Calculated properties

Q: What does DFT (r2SCAN) give for the vacancy–arsenic complex (V_Ge–As_Ge) in diamond-cubic germanium (at the measured lattice, charge -1, atom: Ge with 3 Ge at 2.50 to 2.51 Å, 2.0 Å from the defect) (remark: the ground state's spin is unsure)?
A: The ground-state q_Bader(Ge) is 0.04 e and the Bader charge difference Δq of Ge (defective minus pristine crystal) is 0.04 e.